Computed values

Formula, Space group, Case, Theory, Remark, Result
monoclinic O2Zr, -, "defect pair of chlorine on the oxygen site and silicon on the zirconium site, charge 0, spin 1/2, on the O site with 3 Zr at a mean 2.09 Å, about C1 symmetry, nucleus: O with 4 Zr at 2.14 to 2.30 Å, 3.83 Å from the atom with the most spin", PBEsol on HSE06 geometries, this charge is never the stable one, ¹⁷O Fermi contact term 0.17 MHz; electron–nuclear dipolar coupling constant T for ¹⁷O (A∥ = A_iso + 2T) -3.06 MHz; C_Q(¹⁷O) -0.56 MHz; spin-up minus spin-down electron count in the atom's Voronoi cell 0.031 electrons
sapphire (Al2O3), -, "defect pair of yttrium on the aluminum site and zinc on the aluminum site, charge +1, spin 1, about C1 symmetry, nucleus: O with 3 Al at 1.89 to 2.11 Å, with the most spin", PBEsol on HSE06 geometries, -, ¹⁷O Fermi contact term -12.1 MHz; electron–nuclear dipolar coupling constant T for ¹⁷O (A∥ = A_iso + 2T) -40.1 MHz; C_Q(¹⁷O) -7.53 MHz; spin-up minus spin-down electron count in the atom's Voronoi cell 0.518 electrons
ferroelectric orthorhombic HfO2, -, "lanthanum on the hafnium site, charge +2, spin 3/2, about C1 symmetry, nucleus: O with 2 Hf at 2.09 to 2.10 Å, 1 O at 2.26 Å and 1 La at 2.44 Å, 4.39 Å from the atom with the most spin", r2SCAN on HSE06 geometries, "a lower, rearranged state exists; the ground state is unsure; the defect's images may have set the spin's place; the electron may be partly the host's own; in a test radical the isotropic part was over 25% off the all-electron value", ¹⁷O Fermi contact term -24.8 MHz; electron–nuclear dipolar coupling constant T for ¹⁷O (A∥ = A_iso + 2T) -22.5 MHz
beta-Ga2O3, -, "defect pair of chlorine on the oxygen site and lithium on the gallium site, charge +1, spin 1, on the Ga site with 4 O at a mean 1.84 Å and the O site with 3 Ga at a mean 1.91 Å, about Cs symmetry, nucleus: O with 3 Ga at 1.86 to 2.04 Å, 2.4 Å from the atom with the most spin, mean of 2 alike", DD-PBE0 on HSE06 geometries, -, ¹⁷O Fermi contact term -22.3 MHz; electron–nuclear dipolar coupling constant T for ¹⁷O (A∥ = A_iso + 2T) -14.9 MHz; C_Q(¹⁷O) 2.54 MHz; spin-up minus spin-down electron count in the atom's Voronoi cell 0.170 electrons
hafnium zirconium oxide HfZrO4, "Pc, no. 7", "iron on the hafnium site, polar orthorhombic phase, Hf and Zr in alternate (001) planes, charge +1, spin 5/2, about C1 symmetry, nucleus: O with 1 Fe at 2.16 Å, 1 Hf at 2.29 Å and 1 Zr at 2.33 Å, 2.16 Å from the atom with the most spin", HSE06, "a lower, rearranged state exists", ¹⁷O Fermi contact term -19.1 MHz; electron–nuclear dipolar coupling constant T for ¹⁷O (A∥ = A_iso + 2T) -23.9 MHz; C_Q(¹⁷O) -13.8 MHz; nuclear quadrupole coupling asymmetry η 0.17; spin-up minus spin-down electron count in the atom's Voronoi cell 0.934 electrons; s-orbital spin population in the atom's PAW sphere 0.018 electrons